Computed values

r2SCAN+rVV10 gives rhombohedral Cd$_4$P$_3$Rb in R$\bar{3}$m, no. 166 a mass per unit volume of 5.24 g/cm^3, an energy above the lowest-energy combination of other phases of -5 meV/atom and an atomisation energy per atom of 2.38 eV atom⁻¹.

r2SCAN predicts that L12 LaPd$_3$ (spin-orbit: if heavy) has a r2SCAN electron-phonon resistivity at 300 K in the lowest-resistivity direction, including any SOC correction of 7.87 μΩ·cm, a ratio of worst-direction to best-direction resistivity in r2SCAN, after any SOC correction of 1.00, a phonon contribution to the resistivity at 77 K from Ziman's formula with the r2SCAN functional and any spin-orbit coupling (SOC) correction of 1.56 μΩ·cm, a (1/ρ)(dρ/dT) of the phonon-limited resistivity at 300 K in r2SCAN with any SOC correction of 0.346 % per K, a r2SCAN Drude scattering time τ of electrons at 300 K, including any SOC correction of 29.2 fs and a r²SCAN intraband plasma frequency with spin-orbit coupling correction, if any of 4.61 eV.

HSE06 predicts that Sm2Sn2O7 in Fd-3m (remark: 4f levels left out) has a calculated energy band gap of 4.5 eV.

r2SCAN predicts that tetragonal Cu$_2$FePbSe$_4$ in I$\bar{4}$2m, no. 121 has a mass per unit volume of 6.12 g/cm^3, an energy above the lowest-energy combination of other phases of 86 meV/atom, an atomisation energy per atom of 3.50 eV atom⁻¹ and a density of states at the Fermi level of 0.23 per eV per atom.

r2SCAN predicts that monoclinic O$_{11}$P$_2$Te$_3$ (101) in P2$_1$/c, no. 14 has a surface energy of 0.5 J m⁻².

perturbation theory (r2SCAN) predicts that tetragonal BeCd$_4$In$_2$Te$_8$ in I$\bar{4}$m2, no. 119 (temperature: 300, bands: hse06, carriers: electrons, doping: 19) has an ε$_∞$ used in AMSET of 8.1.

r2SCAN predicts that cubic Au$_3$Ho$_3$Sb$_4$ in I$\bar{4}$3d, no. 220 has a r2SCAN electron-phonon coupling constant λ at a doping of 0.1 holes per atom of 0.87, a logarithmic average phonon frequency ω$_{log}$ at 0.1 holes per atom in r2SCAN of 8.8 meV, a r2SCAN superconducting transition temperature from anisotropic theory with 0.1 holes per atom of 5.6 K and a r2SCAN T$_c$ for p-type doping of 0.1 holes per atom of 5.5 K.

r2SCAN predicts that Tb3RhGe3 (terbium rhodium germanide) in C2/m has an unscreened plasma frequency ω$_p$ from the r²SCAN functional of 2.22 eV, a line resistivity at 8 nm linewidth and 300 K (square cross-section, r2SCAN) of 134.0 μΩ·cm, a Ziman resistivity ρ$_e$-ph at T = 77 K (r²SCAN) of 17.45 μΩ·cm, a r2SCAN Drude scattering time τ at 300 K of 10.1 fs, a r2SCAN phonon-limited TCR at 300 K of 0.353 % per K and a resistivity anisotropy ρ$_{max}$/ρ$_{min}$ (r2SCAN) of 1.48.